Q: What does r²SCAN give for Rh at the (10-12)[1-210] symmetric tilt grain boundary in hcp Ru (one solute atom per 0.69 nm²) (remark: this method missed its lab check)?
A: The segregation energy from a substitutional site in bulk Ru (negative if bound) (most stable site) is -0.09 eV.